{"compound": "Ge2Si2C", "space_group": "R3m", "method": "GGA-PBEsol", "volume [Å³/atom]": 16.7}